When Lu2MoO6 in C2/c is calculated with an optimally tuned hybrid (PBE-based, with a spin-orbit correction), the computed smallest vertical gap minus fundamental gap at the optimally tuned hybrid level is 0.01 eV.
We ran an optimally tuned hybrid (PBE-based, with a spin-orbit correction) on chalcopyrite AgGaS2 in I-42d and found that its computed smallest vertical gap minus fundamental gap at the optimally tuned hybrid level is 0.00 eV.
When CdZnSeS in R3m is calculated with an optimally tuned hybrid (PBE-based, with a spin-orbit correction), the computed smallest vertical gap minus fundamental gap at the optimally tuned hybrid level is 0.00 eV.
When CdGeP2 chalcopyrite is calculated with an optimally tuned hybrid (PBE-based, with a spin-orbit correction), the computed smallest vertical gap minus fundamental gap at the optimally tuned hybrid level is 0.00 eV.
We ran an optimally tuned hybrid (PBE-based, with a spin-orbit correction) on cubic CaZrF6 in Fm-3m and found that its computed smallest vertical gap minus fundamental gap at the optimally tuned hybrid level is 0.00 eV.
When AgHgCdAlS4 in I-4 is calculated with an optimally tuned hybrid (PBE-based, with a spin-orbit correction), the computed smallest vertical gap minus fundamental gap at the optimally tuned hybrid level is 0.00 eV.
When Ca2PbO4 in Pbam is calculated with an optimally tuned hybrid (PBE-based, with a spin-orbit correction), the computed smallest vertical gap minus fundamental gap at the optimally tuned hybrid level is 0.25 eV.
When ZnGaON in Pmc21 is calculated with an optimally tuned hybrid (PBE-based, with a spin-orbit correction), the computed smallest vertical gap minus fundamental gap at the optimally tuned hybrid level is 0.03 eV.
We ran an optimally tuned hybrid (PBE-based, with a spin-orbit correction) on LaCO in C2/m and found that its computed smallest vertical gap minus fundamental gap at the optimally tuned hybrid level is 0.00 eV.
We ran an optimally tuned hybrid (PBE-based, with a spin-orbit correction) on Si2Se in Cmcm and found that its computed smallest vertical gap minus fundamental gap at the optimally tuned hybrid level is 0.00 eV.
We ran an optimally tuned hybrid (PBE-based, with a spin-orbit correction) on Rb2Cd(CO3)2 in R-3m and found that its computed smallest vertical gap minus fundamental gap at the optimally tuned hybrid level is 0.00 eV.
We ran an optimally tuned hybrid (PBE-based, with a spin-orbit correction) on sphalerite (ZnS) and found that its computed smallest vertical gap minus fundamental gap at the optimally tuned hybrid level is 0.00 eV.